Computed values

Nb2Ba2O7 (C2/m), +3% uniaxial strain along [010] | mBEEF | E(ε) − E(0): 1.416 meV atom⁻¹ | longitudinal stress in uniaxial tension (+) or compression (−): 0.881 GPa
In2Al4P3Sb3 (P3m1), -3% biaxial strain in the (11-20) plane | r2SCAN | E(ε) − E(0): 19.05 meV atom⁻¹ | average in-plane stress (tensile positive): -3.856 GPa
chalcopyrite CdGeAs2, +3% uniaxial strain along [110] | MACE-MPA-0+D3(BJ) (machine-learned potential) | E(ε) − E(0): 3.552 meV atom⁻¹ | longitudinal stress in uniaxial tension (+) or compression (−): 1.473 GPa
AuAgS (P2_1/m), +2% biaxial strain in the (100) plane | r²SCAN+D3(BJ) | E(ε) − E(0): 3.244 meV atom⁻¹ | average in-plane stress (tensile positive): 1.129 GPa
ordered Ga0.25Al0.75As0.75Sb0.25 (P3m1), +2.4% biaxial strain in the (0001) plane, other dimensions held | PBEsol | E(ε) − E(0): 13.18 meV atom⁻¹ | average in-plane stress (tensile positive): 3.418 GPa
RuAsTe (P2_1/c), +1.8% shear strain between [100] and [010] | PBEsol | E(ε) − E(0): 2.067 meV atom⁻¹ | shear stress: 1.890 GPa
ordered Mg0.5Zn0.5O (C2/m), -3% uniaxial strain along [010] | LDA | E(ε) − E(0): 7.907 meV atom⁻¹ | longitudinal stress in uniaxial tension (+) or compression (−): -9.347 GPa
Si5C3Ge2 (I-4m2), +1.6% biaxial strain in the (001) plane | PET-OMAD-S (machine-learned potential) | E(ε) − E(0): 2.829 meV atom⁻¹ | average in-plane stress (tensile positive): 2.166 GPa
C (Fd-3m), -2.4% uniaxial strain along [111] | PBEsol | E(ε) − E(0): 13.09 meV atom⁻¹ | longitudinal stress in uniaxial tension (+) or compression (−): -31.11 GPa
rutile SnO2 (P42/mnm), -0.75% biaxial strain in the (100) plane | r2SCAN | E(ε) − E(0): 1.226 meV atom⁻¹ | average in-plane stress (tensile positive): -2.171 GPa
Cs2AgBiBr6 (Fm-3m), +1.5% biaxial strain in the (001) plane | PBEsol | E(ε) − E(0): 2.142 meV atom⁻¹ | average in-plane stress (tensile positive): 0.651 GPa
BaYF5 (P4/mmm), -0.75% biaxial strain in the (001) plane | SevenNet-l3i5 (machine-learned potential) | E(ε) − E(0): 0.983 meV atom⁻¹ | average in-plane stress (tensile positive): -1.443 GPa